At the RPBE//r2SCAN+rVV10 level, the etch step (*Ge)GeBr3 → *GeBr + GeBr2(g) (GeBr2 leaving; once the site has reacted with 2 Br2) on (2×1) Ge(100) with one bromine atom chemisorbed on each atom of the surface dimers (supercell cross-section 1.28 nm²) (remark: r2SCAN+rVV10 missed its lab check on barriers; a state is metallic, and so sensitive to the k-mesh; includes the strain of a crowded layer; other bonds change too; the group first parts from its back bond; the path was followed in a higher electronic state) shows an Ea from an intermediate of 0.98 eV. According to DLPNO-CCSD(T)/CBS//B3LYP-D4 plus ωB97M-V/SMD solvation, Si(OH)3–CH3 + HF2⁻(aq) (Si–C cleavage, low-k SiCOH cluster model) (2 extra explicit H2O, [etchant] = 1 M, associative pathway) (remark: this method missed its lab check; the change with temperature is unreliable) has a per-bond log10 TST rate (rate in s⁻¹) for 1 M etchant at T = 80 °C of -11.4. According to DFT-r2SCAN, an In atom (bonded to 6 O; 3.47 Å from the defect) at an O vacancy with one H 2.9 Å away (charge -1; as H on metal; the missing O was bonded to 2 In, 1 Ga and 1 Zn; the metals nearest to the vacant site are In at 1.4 Å, Ga at 1.7 Å, In at 2.5 Å, Zn at 2.5 Å and In at 3.6 Å) in amorphous In-Ga-Zn oxide (In:Ga:Zn = 3:1:1) (remark: such values missed their lab check, which had only other elements; a learned potential made the glass; metals trap two of the electrons, and in HSE06 such forms are almost never as stable as charge +1) has a ¹¹⁵In NQCC (C_Q) of -261 MHz and an electric-field-gradient (EFG) asymmetry η of 0.58. At the DFT-r2SCAN level, O interstitial in amorphous In-Ga-Zn-O (In:Ga:Zn = 1:2:1) (where the defect of charge 0 is a peroxide species, first O coordinated to Ga at 1.87 Å and Zn at 2.22 Å, second to Zn at 1.96 Å and In at 2.15 Å) (remark: a learned potential made the glass; not checked against measurements, and a related check on crystals missed; the RPA puts such levels lower in energy; one site in one model; includes a lasting rearrangement of the glass) shows a (0/2-) charge transition level below the CBM of 0.95 eV. At the BEEF-vdW + harmonic transition-state theory on rescaled rev-vdW-DF2 geometries and vibrations level, F diffusion into the Co/Si-terminated CoSi2(110) surface (θ_F = 9.9 nm⁻² (8 atoms/cell), least-bound atom, IS: lowest subsurface minimum at depth ≤ 2.15 Å, FS: lowest minimum at depth 2.15–4.3 Å, rest of the adlayer still adsorbed) (remark: not checked against measurements; the shallow and deep sites lie at nearly one depth; the layer reconstructs the surface, and other reconstructions may be lower) shows a decimal logarithm of the rate constant k in reciprocal seconds at 200 °C of 6.8, a decimal logarithm of the rate constant k in reciprocal seconds at 300 °C of 7.8 and a decimal logarithm of the rate constant k in reciprocal seconds at 400 °C of 8.6. At the PBE0-D3(BJ) on r2SCAN+rVV10 geometries level, the reaction Si-O + HCl → Si-Cl + H-O of one molecule with one Si-O bond in amorphous SiO2 (densified) (a single typical 1.62 Å bond between the attacked Si (bound to 4 O) and the leaving O (bound to 2 Si, bond angle 137°)) (remark: barely checked against measurements; the glass is a bond-switching model; probably about 0.2 eV too low, to judge by coupled cluster on molecules; the highest of 2 saddles) shows a transition-state energy relative to the gas-phase molecule and pristine glass of 2.62 eV and an energy barrier relative to the most stable pre-reaction complex at the bond of 1.16 eV. According to ωB97M-V/SMD//B3LYP-D4, the intermediate in the aqueous cleavage of the Si-C bond of Si(OSiH3)(OH)2-CH3 (a cluster model of a low-k organosilicate) by F⁻ with NH4⁺ (3 further explicit waters, etchant at 1 mol/L, its parts already together, associative path; at this point: adduct) has a Si(central)–C(leaving) Wiberg index of 0.77, an intrinsic atomic orbital (IAO) charge on the Si center of 1.81 e, an IAO charge q(C) of the leaving atom of -0.92 e and a Si–F Wiberg index for the newly created bond of 0.45. According to DFT-r2SCAN, the B–vacancy complex (BAl–VN) in wurtzite aluminum nitride (P63mc, no. 186) (charge +3, Cs symmetry, atom: the defect's B, with 3 N as neighbours) has a highest single-atom vibrational wavenumber with all other atoms frozen of 829 1/cm, an Einstein wavenumber along the intermediate principal axis (all other atoms fixed) of 804 1/cm and an Einstein wavenumber along the softest principal axis (all other atoms fixed) of 686 1/cm. According to DD-PBE0 + transition-state theory with r2SCAN prefactors, interstitial hydrogen in amorphous indium germanium oxide (In:Ge = 5:1) (structure 3, 155 atoms per cell) (remark: a learned potential made the glass; the activation energy is too high, to judge by measurements on In-Ga-Zn oxides) has an activation energy Ea for diffusion of the defect with charge +1 between 100 and 400 °C of 1.22 eV and a log10 D0 (cm²/s), q = +1, 100–400 °C of -1.0. According to HSE06 on r2SCAN geometries, an O atom (bonded to 2 Ga and 1 Zn; 3.62 Å from the defect) at interstitial H (charge -1; as a hydroxyl; nearest metals Ga at 2.3 Å, Ga at 2.4 Å, Ga at 2.6 Å, Ga at 2.7 Å and Zn at 3.1 Å) in amorphous GaZnO_x (Ga/Zn = 5/1) (remark: such values missed their lab check; a learned potential made the glass; metals trap two of the electrons) has a ¹⁷O QCC (C_Q) of 5.41 MHz. At the DFT-r2SCAN level, a Ga atom (neighbours O at 1.87, 1.91, 1.92 and 1.99 Å; H at 1.80 Å; nearest metal Zn at 2.84 Å; 1.8 Å from the defect) at interstitial H (charge -1; as H on metal; nearest metals Ga at 1.8 Å, In at 1.9 Å, Ga at 2.6 Å, In at 2.8 Å and Zn at 3.5 Å) in a-InGaZnO4 cooled at a rate of 3 × 10¹² K/s (remark: such values missed their lab check; a learned potential made the glass; usually not the lowest form at this charge; includes a lasting rearrangement of the glass) shows a C_Q(⁷¹Ga) of 11.9 MHz and an electric-field-gradient (EFG) asymmetry η of 0.73. At the RPBE on r2SCAN geometries level, Sb diffusing by the vacancy mechanism in Al1 N2 Ti1 (I41/amd, no. 141) (alloy with ordered site occupancy, diffusing atom at a N lattice site, forming a pair with a missing N atom) (remark: not checked against measurements; activation energies built on it missed their lab check) shows a barrier to migration parallel to the (001) plane of 3.22 eV, an upper bound on the migration barrier for three-dimensional diffusion of 3.39 eV and a highest saddle-point energy for solute jumps, relative to the most stable solute–vacancy pair of 2.31 eV. At the TASK on r2SCAN geometries level, Sn-doped GaP (F-43m, 7.7×10²⁰ cm⁻³, 3.12% of Ga sites substituted) (neutral dopants arranged periodically, fixed undoped r2SCAN cell, without spin-orbit interaction) (remark: the same calculation in HSE06 missed its lab check; the sampled k-points may miss some valleys) shows a Fermi level position with respect to the valence band edge (EF − Ev) of 2.501 eV, an electron optical effective mass of 0.452 m_0 and a bare plasma energy of 1.53 eV. According to rev-vdW-DF2 with HSE06 band edges, a Ni interstitial defect (Ni_{i}) in rhombohedral perovskite lanthanum aluminate (chemical potentials referenced to the elemental phases) (remark: a lower state may be missing; not checked against measurements) has a formation energy ΔEf with the Fermi level at the center of the bandgap of 4.52 eV and a favored charge state for the Fermi level at the gap center of 1 e. According to DFT-r2SCAN, the V_N + 2H defect close to the interface of SiO2 on the polar faces of GaN (SiO2/GaN interface 1, gallium-polar (0001) orientation of the GaN, 1.3 Å into the GaN) (remark: one site in one model; the defect moves or rebonds away from this site; includes a wider rearrangement of the stack; an unsure charge correction; the passivant doesn't stay bonded at the defect; its depth differs with its charge; not checked against measurements) has a binding energy against dissociation into 2 free H atoms (positive = bound), with charge +3 conserved of 3.79 eV, a binding energy against dissociation into 2 free H atoms (positive = bound), with charge +2 conserved of 4.86 eV and an energy released on binding 2 free H atoms, EF = E_VBM of GaN of 5.51 eV. According to DFT-r2SCAN, an H on metal at an O vacancy holding two H (charge 0) in non-crystalline In–Ga–Zn oxide with [In]:[Ga]:[Zn] = 3:1:2 (remark: such values missed their lab check, which had only other elements; a learned potential made the glass; some sites include a lasting rearrangement of the glass) has a mean magnitude of the ²H quadrupolar coupling constant C_Q over 16 sites of 0.057 MHz, a magnitude of the ²H NQCC C_Q, lowest of 16 sites of 0.024 MHz, a ²H nuclear quadrupole coupling constant C_Q (absolute value, maximum over 16 sites) of 0.088 MHz, a standard deviation (1σ) of the magnitude of the ²H quadrupolar coupling constant C_Q over 16 sites of 0.016 MHz, an average of abs(C_Q) for hydrogen-2 over the 6 sites where it is bound to 2 In of 0.055 MHz and a mean magnitude of the nuclear quadrupole coupling constant C_Q of ²H over the 3 sites bonded to 1 In and 1 Zn of 0.068 MHz. According to r2SCAN+rVV10, the band of the N-H stretch of weakly hydrogen-bonded NH bonded to two Si (the higher in wavenumber of 2 such; one mode per cell) at the reacting site before the step N-HfCl3* + NH3 → N-HfCl2(NH2)* + HCl (earlier: HfCl4 binds at N-H and loses Cl as HCl) on β-Si3N4(0001) with NH2 and NH coverages of 6.0 and 6.0 nm⁻² (supercell cross-section 1.5 nm²) (remark: such values missed their lab check in r2SCAN+rVV10) has an ω_harm of 3493 1/cm and a harmonic wavenumber ν̃ of the deuterated analogue (D instead of H) of 2553 1/cm. At the r2SCAN+rVV10 level, the reaction Si-O + H2S → Si-SH + H-O of one molecule with one Si-O bond in non-crystalline La2Si2O7 (one scissile bond of 1.58 Å chosen for a low-energy product, 4 O around the attacked Si, 1 Si and 2 La around the leaving O at 103° and 147° to the scissile bond) (remark: this method missed its lab check on reaction energies; a learned potential made the glass; other bonds change too; the search is unsure in glasses with a metal; the molecule falls apart with no barrier; the attacked bond doesn't fully break) shows a ΔEr with respect to the isolated gas molecule and the empty glass host (exothermic if < 0) of 0.59 eV. According to r2SCAN on r2SCAN+rVV10 geometries, a surface Zn atom (bonded to O and 2 F, and to F of the adsorbate; 1.2 Å below the adsorbate-free surface's top heavy atom) beside intact adsorbed MoF6 on fluorinated ZnO(10-10) surface of wurtzite, 11.9 F per nm² (adsorption density 0.75 nm⁻²) (remark: the surface is metastable, as it has a lower form; partly dissociated, with a bond stretched by over 18%; at best metastable, as a reacted form is lower; a bond of the surface opens) has a net Bader charge of the zinc atom in the ground state of 1.46 e and a q_Bader(Zn) with the core hole (hole charge included) of 2.08 e. According to RPBE//r2SCAN+rVV10, the reaction ZrH3* + F* + SiH4(g) → ZrH4* + SiH3F(g) at a top Zr atom (originally bonded to 6 F; already out on the surface, 6.4 Å from its lattice site) on F-terminated m-ZrO2(-111) (18.0 F nm⁻²) (rebuilt surface geometry, in-plane cell area 1.33 nm²) (remark: not checked against measurements; includes a rearrangement of the surface; the surface has many rebuilt forms, and lower ones may exist; the surface is metastable, as it has a lower form) has a reaction energy of the ligand uptake step of 1.03 eV. According to ωB97M-V/SMD//B3LYP-D4, aqueous Sn-O scission with HF2⁻ as the etching species (Sn(OH)3-OSn(OH)3 cluster for SnO2) (plus 2 explicit H2O, etchant conc. 1 M, route beginning with attachment of the incoming group to the metal) (remark: this method missed its lab check; the metal has fewer neighbors than in many solids, so may react far more easily than its film; the metal may hold too few waters; ωB97M-V's barriers on metals are below measured ones; forms with a further bridge, which can be much lower, were left out) has a gas-phase electronic energy component of the Gibbs free energy of activation at 25 °C of 27.7 kJ mol⁻¹, a continuum solvation component of the Gibbs free energy barrier at 25 °C of 23.6 kJ mol⁻¹, a ZPE contribution to ΔG‡ at 25 °C of 1.4 kJ mol⁻¹, a thermal enthalpy contribution to ΔG‡ at 25 °C of -0.7 kJ mol⁻¹ and an entropy term (-TΔS) of the free energy barrier at 25 °C of 1.0 kJ mol⁻¹. At the LDA on r2SCAN+rVV10 geometries level, a shorted capacitor of polar (Pca21) Hf0.5Zr0.5O2 (001) between Mo(110) electrodes (8 cation planes thick, ordered alloy, bcc Mo strained to fit the film, abrupt single-domain model, polarization counted from cubic fluorite, with 1/2 F added for each outermost cation at its top interface) (remark: not checked against measurements; such voltages were far off in lab checks, mostly with the wrong sign) shows a built-in voltage Vbi (top minus bottom electron barrier, D = 0) of 0.01 V. At the DFT-HSE06 level, the Al–Si complex (AlSi–SiC) in 4H-silicon carbide (on the quasi-cubic site of C and the quasi-cubic site of Si, net spin 1 μB at charge 0 and 0 μB at charge -1) (remark: the pair isn't bound at some charges; such values missed their lab check) shows a FWHM at 0 K of the luminescence from electron capture by a centre of charge 0 of 0.40 eV and a spectral width of the emission at T = 0 K (h⁺ capture, initial q = -1) of 0.38 eV. According to DD-RSH-CAM, substitutional Nb on the Sc site (NbSc) in ordered Sc0.125Al0.875N (Cm, no. 8) (alloy with an ordered atomic arrangement) has a most positive stable charge of 2 e and a lowest stable net charge of -1 e.